Calculated properties

Task: estimate the DFT-r2SCAN result for a neutral B vacancy (site 2 of 2) in InB4Sb5 (Cm, #8) (30-atom cell).
Answer: average DOS within approximately ±0.4 eV of the Fermi level 0.199 states/eV per atom

Q: What does DFT-r2SCAN give for a neutral Se vacancy in Pd7AgSe2 (I4/mmm, #139) (30-atom cell) (remark: doubtful: the average over energy may be far from the value at the Fermi level itself, and can even change the other way)?
A: The average DOS within approximately ±0.4 eV of the Fermi level is 0.601 states/eV per atom.

Q: What does DFT-PBEsol give for Ir substituting for Pt (site 2 of 2) in FePt3 (P4/mmm) (1 in 24)?
A: The average DOS within approximately ±0.4 eV of the Fermi level is 0.945 states/eV per atom, the electron spin polarization in an energy window around E_F is -2.35 %, the net spin magnetic moment per cell is 0.120 μB and the maximum atom-resolved spin moment is 3.289 μB.

Task: estimate the DFT-r2SCAN result for Co3Se4 (I41/amd, #141).
Answer: average DOS within approximately ±0.4 eV of the Fermi level 0.713 states/eV per atom

Q: What does r²SCAN+D3(BJ) give for a neutral Ru-on-Zn antisite in RuZnSn4 (I4/mcm) (24-atom cell)?
A: The average DOS within approximately ±0.4 eV of the Fermi level is 0.293 states/eV per atom.

Task: estimate the WC result for substitutional Zn on the Al site (4-fold site) in CaPtAl4 (P21/m, #11) (1 in 16).
Answer: average DOS within approximately ±0.4 eV of the Fermi level 0.333 states/eV per atom

Task: estimate the DFT (LDA) result for TiCu2Al (P4mm, #99).
Answer: average DOS within approximately ±0.4 eV of the Fermi level 0.464 states/eV per atom

Task: estimate the r²SCAN+D3(BJ) result for Ta3Te2 (I4/mmm, #139).
Answer: average DOS within approximately ±0.4 eV of the Fermi level 0.526 states/eV per atom

Task: estimate the DFT-HSE06 result for TiCu9In2 (R-3m).
Answer: average DOS within approximately ±0.4 eV of the Fermi level 0.374 states/eV per atom

Task: estimate the rVV10 result for CoTeBr (Pmmn, #59).
Answer: average DOS within approximately ±0.4 eV of the Fermi level 0.836 states/eV per atom, electron spin polarization in an energy window around E_F -4.78 % and maximum atom-resolved spin moment 0.093 μB

Q: What does DFT-r2SCAN give for a neutral Sc-on-Cu antisite in Sc2Rh4Cu2B (I4/mmm) (36-atom cell)?
A: The average DOS within approximately ±0.4 eV of the Fermi level is 0.239 states/eV per atom.

Q: What does DFT-r2SCAN give for Ru substituting for Mo in β-MoB2 (R-3m) (1 in 8)?
A: The average DOS within approximately ±0.4 eV of the Fermi level is 0.270 states/eV per atom.

Q: What does DFT-PBEsol give for substitutional Au on the Ag site (site 2 of 3) in Co3Ag3Cu (R3m, #160) (16.7% Au)?
A: The average DOS within approximately ±0.4 eV of the Fermi level is 0.796 states/eV per atom, the electron spin polarization in an energy window around E_F is -61.99 %, the net spin magnetic moment per cell is 10.12 μB and the maximum atom-resolved spin moment is 1.770 μB.

Q: What does DFT-r2SCAN give for BaYMn4P4 (P4/mmm, #123)?
A: The average DOS within approximately ±0.4 eV of the Fermi level is 0.441 states/eV per atom, the electron spin polarization in an energy window around E_F is 5.35 % and the maximum atom-resolved spin moment is 2.171 μB.

Q: What does r²SCAN+D3(BJ)-ATM give for Se substituting for S in 1T-NbS2 (P-3m1) (5.56% Se)?
A: The average DOS within approximately ±0.4 eV of the Fermi level is 0.477 states/eV per atom.

Task: estimate the DFT-HSE06 result for a neutral Ta vacancy (9-fold site) in Ta3Cu2 (I4/mmm, #139) (25-atom cell).
Answer: average DOS within approximately ±0.4 eV of the Fermi level 0.496 states/eV per atom

Q: What does DFT-r2SCAN give for a neutral Cu antisite on the Sn site in Ni3AgCu2Sn2 (P-4m2, #115) (32-atom cell)?
A: The average DOS within approximately ±0.4 eV of the Fermi level is 0.488 states/eV per atom.

Task: estimate the DFT-HSE06 result for Ta substituting for Ti in TiMo3 (Fm-3m) (1 in 8).
Answer: average DOS within approximately ±0.4 eV of the Fermi level 0.661 states/eV per atom

Q: What does DFT-HSE06 give for a neutral Zn-on-Bi antisite in La2CoZnBi (P4/mmm) (30-atom cell)?
A: The average DOS within approximately ±0.4 eV of the Fermi level is 0.361 states/eV per atom.

Q: What does OFR2 give for substitutional Ni on the Co site in Ta9Co2S6 (P-62m, #189) (1 in 4)?
A: The average DOS within approximately ±0.4 eV of the Fermi level is 0.510 states/eV per atom.

Task: estimate the DFT-PBEsol result for a neutral Si-on-Ge antisite in TaWGeSi3 (P4mm) (24-atom cell).
Answer: average DOS within approximately ±0.4 eV of the Fermi level 0.238 states/eV per atom

Q: What does DFT-PBEsol give for a neutral Mn vacancy in CuMnSnSe4 (Imma, #74) (28-atom cell)?
A: The average DOS within approximately ±0.4 eV of the Fermi level is 0.477 states/eV per atom, the electron spin polarization in an energy window around E_F is -1.87 %, the net spin magnetic moment per cell is 8.559 μB and the maximum atom-resolved spin moment is 3.214 μB.

Task: estimate the AM05 result for normal spinel NiAl2O4 (remark: doubtful: the cells may differ in a second way, such as a distortion that only some of them made, so their differences needn't come from the stated change).
Answer: average DOS within approximately ±0.4 eV of the Fermi level 0.447 states/eV per atom

Task: estimate the TM result for Nb2WMo4 (Fmm2, #42).
Answer: average DOS within approximately ±0.4 eV of the Fermi level 0.580 states/eV per atom

Task: estimate the DFT-PBEsol result for Cu4AgPd2In3Sn2 (Cm).
Answer: average DOS within approximately ±0.4 eV of the Fermi level 0.372 states/eV per atom

Task: estimate the DFT-PBEsol result for Hg substituting for Zn in CaZnF5 (C2/c) (1 in 4).
Answer: average DOS within approximately ±0.4 eV of the Fermi level 0.562 states/eV per atom

Task: estimate the HISS result for Cd substituting for Sn (7-fold site) in Co3Sn7 (Im-3m) (1 in 28).
Answer: average DOS within approximately ±0.4 eV of the Fermi level 0.263 states/eV per atom

Task: estimate the DFT-PBEsol result for substitutional Al on the Mo site in a sheet of NbMoS4 (under +4% of biaxial strain in its plane, 25% Al).
Answer: average DOS within approximately ±0.4 eV of the Fermi level 0.441 states/eV per atom

Task: estimate the TM result for Au substituting for Pd in PdCuIn4 (I422) (25% Au).
Answer: average DOS within approximately ±0.4 eV of the Fermi level 0.377 states/eV per atom

Q: What does DFT-r2SCAN give for a neutral Sr-on-Rh antisite in SrRhNiGa2 (I-4m2) (25-atom cell)?
A: The average DOS within approximately ±0.4 eV of the Fermi level is 0.528 states/eV per atom.

Task: estimate the optB88-vdW result for Nb4Co5NiAl2 (Amm2, #38).
Answer: average DOS within approximately ±0.4 eV of the Fermi level 1.254 states/eV per atom

Q: What does DFT-PBEsol give for substitutional Zr on the Hf site in Hf2Ta2V3C7 (R-3m, #166) (16.7% Zr)?
A: The average DOS within approximately ±0.4 eV of the Fermi level is 0.417 states/eV per atom.